First-principles data

SevenNet-0 (machine-learned potential) gives Zn₄SnSiO₈ (space group I4̄, No. 82) a volume per atom of 13 Å^3/atom.